Calculated properties

| formula | system | theory | remark | transition level above valence band (0/-1) [eV] | pressure coefficient of the transition level's height above the valence band (0/-1) [meV/GPa] | pressure coefficient of the transition level's depth below the conduction band (0/-1) [meV/GPa] |
|---|---|---|---|---|---|---|
| c-BAs | complex of substitutional Si on the B site and an As-on-B antisite (Si_B–As_B), lowest-energy structure taken separately for each charge | DD-r2SCAN | not checked against measurements | 1.59 | 0 | -6 |